According to HSE06, Ag2Ni4MgLi11 (Cm) (remark: doubtful: it includes the strain energy of another functional's geometry) has a mixing energy relative to Mg6Ni2Ag and Li6Ni2Ag in the P-3m1 structure of -3.229 meV atom⁻¹.